tin monophosphide (space group No. 216)
functional: r²SCAN
remark: doubtful: it includes the strain energy of another functional's geometry
energy per atom referenced to the P$\bar{3}$m1 structure: 255.1 meV/atom

Sb$_{2}$SiO$_{5}$ (space group No. 36)
functional: mBJ
average electron effective mass: 0.47 m0